DFT results

| Compound | Symmetry | Theory | Volume [Å³/atom] |
|---|---|---|---|
| intermetallic Fe3Cu4Ga | P4/mmm | GGA-PBEsol | 11.6 |